- CsVO2 in P212121: r2SCAN+U formation energy -2.1 eV per atom
- layered perovskite VSr₂O₄: SCAN formation energy -3.1 eV per atom
- InAuS₂ in R3̄m: HSE06 formation energy -0.5 eV per atom
- SnTl₂O₃ in Cmcm: r²SCAN formation energy -1.1 eV per atom
- GaLiGeSiN₄ in Pc: r²SCAN formation energy -0.8 eV per atom
- Li15CuNi4(PO4)8 in P1: r2SCAN+U formation energy -2.4 eV per atom
- ZrBaNaSbO₆ in P4/nmm: HSEsol formation energy -2.6 eV per atom
- W₂In₂O₇ in P2₁/c: r²SCAN formation energy -1.9 eV per atom
- Hf₇B₁₀N₂ in P6̄m2: r²SCAN formation energy -1.2 eV per atom
- PdAl3 in Cmcm: PBEsol formation energy -0.5 eV per atom
- AlLa₃S₆ in Cmc2₁: HSE06 formation energy -2.2 eV per atom
- La₂CsTe₃ in P3̄m1: r²SCAN formation energy -1.8 eV per atom